Simulation summary

Q: What does HSE06 give for wurtzite GaN with hafnium substituted on 12.5% of cation sites and a compensating cation-vacancy concentration of 4.17% of cation sites (stress-free, one quasi-random Ga40Hf6N48 cell) (remark: not checked against measurements)?
A: The static dielectric constant perpendicular to c at fixed strain is 9.78 and the static dielectric constant parallel to c at constant strain, ε_∥^S is 15.38.

Task: estimate the r2SCAN result for beryllium- and zirconium-codoped wurtzite GaN, with 8.33% and 8.33% of cation sites occupied, respectively (stress-free, one quasi-random Ga40Be4Zr4N48 cell) (remark: not checked against measurements).
Answer: static dielectric constant perpendicular to c at fixed strain 10.54 and static dielectric constant parallel to c at constant strain, ε_∥^S 12.58

Task: estimate the LDA result for zinc- and silicon-codoped wurtzite AlN, with 16.7% and 16.7% of cation sites occupied, respectively ((0001) film at +1% biaxial strain, one quasi-random Al32Zn8Si8N48 cell) (remark: not checked against measurements).
Answer: static dielectric constant perpendicular to c at fixed strain 9.06 and static dielectric constant parallel to c at constant strain, ε_∥^S 10.24

Task: estimate the HSE06 result for indium-doped wurtzite Ga0.75Sc0.25N (8.33% of cation sites) (stress-free, one quasi-random Ga32Sc12In4N48 cell) (remark: not checked against measurements).
Answer: static dielectric constant perpendicular to c at fixed strain 10.21 and static dielectric constant parallel to c at constant strain, ε_∥^S 12.29

Q: What does LDA give for indium-doped wurtzite AlN (33.3% of cation sites) ((0001) film at +1% biaxial strain, one quasi-random Al32In16N48 cell) (remark: not checked against measurements)?
A: The static dielectric constant perpendicular to c at fixed strain is 9.61 and the static dielectric constant parallel to c at constant strain, ε_∥^S is 11.00.

Task: estimate the r2SCAN result for wurtzite Al0.75Sc0.25N with zirconium substituted on 6.25% of cation sites and a compensating cation-vacancy concentration of 2.08% of cation sites ((0001) film at -2% biaxial strain, one quasi-random Al32Sc12Zr3N48 cell) (remark: not checked against measurements).
Answer: static dielectric constant perpendicular to c at fixed strain 9.49 and static dielectric constant parallel to c at constant strain, ε_∥^S 13.81

Task: estimate the HSE06 result for beryllium- and zirconium-codoped wurtzite AlN, with 4.17% and 4.17% of cation sites occupied, respectively (stress-free, one quasi-random Al44Be2Zr2N48 cell).
Answer: static dielectric constant perpendicular to c at fixed strain 8.29 and static dielectric constant parallel to c at constant strain, ε_∥^S 10.06

Task: estimate the r2SCAN+rVV10 result for wz-AlN with O impurities on 6.25% of anion lattice sites, compensated by vacancies on 2.08% of cation lattice sites ((0001) film at -3% biaxial strain, Al47N45O3 cell) (remark: not checked against measurements).
Answer: static dielectric constant perpendicular to c at fixed strain 7.19 and static dielectric constant parallel to c at constant strain, ε_∥^S 8.61

Q: What does r2SCAN+rVV10 give for calcium- and silicon-codoped wurtzite AlN, with 16.7% and 16.7% of cation sites occupied, respectively ((0001) film at +2% biaxial strain, one quasi-random Al32Ca8Si8N48 cell) (remark: not checked against measurements)?
A: The static dielectric constant perpendicular to c at fixed strain is 9.71 and the static dielectric constant parallel to c at constant strain, ε_∥^S is 10.73.

Task: estimate the r2SCAN result for lutetium-doped wurtzite AlN (16.7% of cation sites) ((0001) film at +3% biaxial strain, one quasi-random Al40Lu8N48 cell) (remark: not checked against measurements).
Answer: static dielectric constant perpendicular to c at fixed strain 9.20 and static dielectric constant parallel to c at constant strain, ε_∥^S 11.92

Task: estimate the HSE06 result for magnesium- and hafnium-codoped wurtzite GaN, with 12.5% and 12.5% of cation sites occupied, respectively (stress-free, one quasi-random Ga36Mg6Hf6N48 cell) (remark: not checked against measurements).
Answer: static dielectric constant perpendicular to c at fixed strain 9.76 and static dielectric constant parallel to c at constant strain, ε_∥^S 12.07

Task: estimate the r2SCAN+rVV10 result for boron-doped wurtzite Al0.67Sc0.33N (8.33% of cation sites) ((0001) film at +3% biaxial strain, one quasi-random Al28Sc16B4N48 cell) (remark: not checked against measurements).
Answer: static dielectric constant perpendicular to c at fixed strain 10.60 and static dielectric constant parallel to c at constant strain, ε_∥^S 18.53

Q: What does r2SCAN+rVV10 give for magnesium- and germanium-codoped wurtzite GaN, with 25% and 25% of cation sites occupied, respectively (stress-free, one quasi-random Ga24Mg12Ge12N48 cell) (remark: not checked against measurements)?
A: The static dielectric constant perpendicular to c at fixed strain is 9.59 and the static dielectric constant parallel to c at constant strain, ε_∥^S is 10.51.

Q: What does r2SCAN+rVV10 give for wurtzite ZnO with Li on 8.33% of the cation sites and compensating vacancies on 4.17% of the O sites (stress-free, one quasi-random Zn44Li4O46 cell) (remark: not checked against measurements)?
A: The static dielectric constant perpendicular to c at fixed strain is 8.32 and the static dielectric constant parallel to c at constant strain, ε_∥^S is 9.19.

Task: estimate the r2SCAN result for boron-doped wurtzite AlN (4.17% of cation sites) (stress-free, one quasi-random Al46B2N48 cell).
Answer: static dielectric constant perpendicular to c at fixed strain 8.01 and static dielectric constant parallel to c at constant strain, ε_∥^S 9.35

Task: estimate the LDA result for magnesium- and hafnium-codoped wurtzite Al0.75Sc0.25N, with 2.08% and 2.08% of cation sites occupied, respectively (stress-free, one quasi-random Al34Sc12HfMgN48 cell).
Answer: static dielectric constant perpendicular to c at fixed strain 9.53 and static dielectric constant parallel to c at constant strain, ε_∥^S 12.88

Q: What does PBEsol give for wurtzite-type AlN with Sc substituting 33.3% of the cations in c-axis-oriented columns (stress-free, Al32Sc16N48 cell)?
A: The static dielectric constant perpendicular to c at fixed strain is 10.03 and the static dielectric constant parallel to c at constant strain, ε_∥^S is 13.44.

Task: estimate the r2SCAN result for magnesium- and silicon-codoped wurtzite AlN, with 16.7% and 16.7% of cation sites occupied, respectively ((0001) film at -3% biaxial strain, one quasi-random Al32Mg8Si8N48 cell) (remark: not checked against measurements).
Answer: static dielectric constant perpendicular to c at fixed strain 7.64 and static dielectric constant parallel to c at constant strain, ε_∥^S 8.98

Task: estimate the HSE06 result for wurtzite Al0.75Sc0.25N with Zn on 8.33% of the cation sites and Si on 8.33% of the cation sites (stress-free, one quasi-random Al28Sc12Si4Zn4N48 cell).
Answer: static dielectric constant perpendicular to c at fixed strain 9.33 and static dielectric constant parallel to c at constant strain, ε_∥^S 12.58

Task: estimate the LDA result for lanthanum-doped wurtzite GaN (16.7% of cation sites) ((0001) film at 0% biaxial strain, one quasi-random Ga40La8N48 cell) (remark: not checked against measurements).
Answer: static dielectric constant perpendicular to c at fixed strain 13.08 and static dielectric constant parallel to c at constant strain, ε_∥^S 14.87

Task: estimate the r2SCAN+rVV10 result for magnesium- and tin-codoped wurtzite AlN, with 12.5% and 12.5% of cation sites occupied, respectively (stress-free, one quasi-random Al36Mg6Sn6N48 cell).
Answer: static dielectric constant perpendicular to c at fixed strain 8.47 and static dielectric constant parallel to c at constant strain, ε_∥^S 10.16

Task: estimate the r2SCAN result for lutetium-doped wurtzite Al0.75Sc0.25N (8.33% of cation sites) (stress-free, one quasi-random Al32Sc12Lu4N48 cell).
Answer: static dielectric constant perpendicular to c at fixed strain 9.47 and static dielectric constant parallel to c at constant strain, ε_∥^S 12.95

Task: estimate the r2SCAN+rVV10 result for boron-doped wurtzite Ga0.75Sc0.25N (2.08% of cation sites) (stress-free, one quasi-random Ga35Sc12BN48 cell) (remark: not checked against measurements).
Answer: static dielectric constant perpendicular to c at fixed strain 10.52 and static dielectric constant parallel to c at constant strain, ε_∥^S 12.75

Q: What does r2SCAN give for wurtzite GaN with germanium substituted on 6.25% of cation sites and a compensating cation-vacancy concentration of 2.08% of cation sites (stress-free, one quasi-random Ga44Ge3N48 cell) (remark: not checked against measurements)?
A: The static dielectric constant perpendicular to c at fixed strain is 9.80 and the static dielectric constant parallel to c at constant strain, ε_∥^S is 10.75.

Task: estimate the r2SCAN result for wurtzite AlN with Hf on 6.25% of the cation sites and compensating vacancies on 2.08% of the cation sites (stress-free, one quasi-random Al44Hf3N48 cell).
Answer: static dielectric constant perpendicular to c at fixed strain 8.27 and static dielectric constant parallel to c at constant strain, ε_∥^S 10.02

Q: What does LDA give for lanthanum-doped wurtzite GaN (8.33% of cation sites) ((0001) film at +3% biaxial strain, one quasi-random Ga44La4N48 cell) (remark: not checked against measurements)?
A: The static dielectric constant perpendicular to c at fixed strain is 12.47 and the static dielectric constant parallel to c at constant strain, ε_∥^S is 13.19.

Task: estimate the PBEsol result for magnesium- and hafnium-codoped wurtzite AlN, with 8.33% and 8.33% of cation sites occupied, respectively ((0001) film at -3% biaxial strain, one quasi-random Al40Mg4Hf4N48 cell) (remark: not checked against measurements).
Answer: static dielectric constant perpendicular to c at fixed strain 8.56 and static dielectric constant parallel to c at constant strain, ε_∥^S 10.65

Q: What does r2SCAN+rVV10 give for B4 Al0.75Sc0.25N with 8.33% P occupancy of the anion site (stress-free, one quasi-random Al36Sc12P4N44 cell)?
A: The static dielectric constant perpendicular to c at fixed strain is 10.05 and the static dielectric constant parallel to c at constant strain, ε_∥^S is 14.06.

Task: estimate the HSE06 result for lithium- and gallium-codoped wurtzite ZnO, with 8.33% and 8.33% of cation sites occupied, respectively (stress-free, one quasi-random Zn40Li4Ga4O48 cell) (remark: not checked against measurements).
Answer: static dielectric constant perpendicular to c at fixed strain 8.33 and static dielectric constant parallel to c at constant strain, ε_∥^S 9.57

Q: What does PBEsol give for wz-Al0.75Sc0.25N with O impurities on 6.25% of anion lattice sites, compensated by vacancies on 2.08% of cation lattice sites ((0001) film at +1% biaxial strain, one quasi-random Al35Sc12N45O3 cell) (remark: not checked against measurements)?
A: The static dielectric constant perpendicular to c at fixed strain is 9.53 and the static dielectric constant parallel to c at constant strain, ε_∥^S is 12.85.

Q: What does r2SCAN give for lithium- and hafnium-codoped wurtzite GaN, with 4.17% and 8.33% of cation sites occupied, respectively (stress-free, one quasi-random Ga42Hf4Li2N48 cell) (remark: not checked against measurements)?
A: The static dielectric constant perpendicular to c at fixed strain is 10.04 and the static dielectric constant parallel to c at constant strain, ε_∥^S is 11.47.

Q: What does r2SCAN give for B4 Al0.75Sc0.25N with 2.08% P occupancy of the anion site (stress-free, one quasi-random Al36Sc12PN47 cell)?
A: The static dielectric constant perpendicular to c at fixed strain is 9.26 and the static dielectric constant parallel to c at constant strain, ε_∥^S is 12.43.